one-shot HSE06 on r2SCAN+rVV10 orbitals and geometries run on vacuum-separated HfO2 (001) slab containing 6 cation layers and constructed from the monoclinic structure (space group P21/c), with 4 H2O taken up on each face per 26 Å² cell (remark: the same calculation in r2SCAN+rVV10 missed its lab check) finished: surface formation energy (mean of both faces, relative to the crystal and free H2O at 0 K) = -0.66 J/m², average adsorption energy E_ads per H2O molecule, referenced to the clean slab (negative if favourable) = -0.938 eV